Simulation summary

When an O atom (bonded to H and C; donating an H bond to O) of intact adsorbed hexafluoroacetylacetone (enol) on amorphous InGaZnO₄ with a surface OH density of 6.9 nm⁻² (surface coverage 0.86 nm⁻²) is calculated with PBEsol ΔSCF on r²SCAN+rVV10 geometries (remark: not checked against measurements; one small patch, and a learned potential made the glass; the surface is metastable, as it has a lower form; at best metastable, as a reacted form is lower; a bond of the surface opens), the core-level O 1s binding-energy shift (relative to O bonded to H and C in gaseous Hhfac) is -2.61 eV.